HfSiO4 (amorphous), reaction Hf-O + HBr → Hf-Br + H-O of one molecule with one Hf-O bond, attack at the Hf of one HfO6 unit, 2.02 Å bond taken as typical, leaving O shared by 3 Hf at 113° and 147° to this bond
functional: rev-vdW-DF2 on r²SCAN+rVV10 geometries
remark: the same calculation in r2SCAN+rVV10 missed its lab check on reaction energies; a learned potential made the glass; other bonds change too; the search is unsure in glasses with a metal; the molecule splits at another bond first; the attacked bond doesn't fully break
reaction energy relative to the gas-phase molecule and the pristine glass (negative = exothermic): 0.98 eV